Computed values

At the DFT-HSE06 level, Mo2 N1 (P-31m, No. 162) (cell parameters taken from Nb2N) shows a density of states within about 0.2 eV of the Fermi level of 0.533 states/eV per atom.

At the PET-OMat-S (machine-learned potential) level, Ba1 Cd2 (P6/mmm, No. 191) (remark: doubtful: it relaxed to a cell whose proportions differ from the given one's by over 8%) shows an energy of formation of -0.35 eV per atom.